Calculated properties

Compound, Space group, Theory, Result
RbMnO2, "P-1, triclinic", r2SCAN+U, band-gap shift per unit pressure 17.2 meV/GPa; calculated V(dE_g/dV) -0.79 eV; calculated slope of the minimum direct gap vs. ln(V/V0) -0.78 eV; logarithmic volume derivative of the magnetic moment 0.10; hydrostatic bulk modulus 46.1 GPa
Cs2NaIrF6, Fm-3m, r2SCAN, valence-band separation Ev1 − Ev2 0.00 eV